Calculated properties

rev-vdW-DF2 predicts that CH2 adsorbed on Rh(211) already carrying 7.5 CH3 adsorbates per square nanometre (in-plane cell area 1.07 nm²) (remark: an adsorbed state may be short-lived) has a shortest C–Rh bond length between adsorbate and surface of 2.01 Å and a length of the C–H bond in the adsorbed state of 1.10 Å.